| Formula | Case | Method | Remark | Mean length of the bonds involved in the stretch [angstrom] | Bond-projected interatomic force constant in Cartesian coordinates [eV/Å²] | Relative contribution of the named vibration to the band [%] |
|---|---|---|---|---|---|---|
| α-cristobalite SiO2(101) with 4.9 single silanols per nm² | band of the Si-O stretch of OH bonded to Si (2 modes per cell) at the reacting site after the step Hf-O-H* + SiH(NMe2)3 → Hf-O-SiH(NMe2)2* + HNMe2 (earlier: HfCl4 binds at O-H and loses Cl as HCl, then H2O replaces the grafted group's Cl with OH, releasing HCl (three times)), 1.6 nm² cell | r2SCAN+rVV10 | the product may have lower forms | 1.613 | 28.2 | 68 |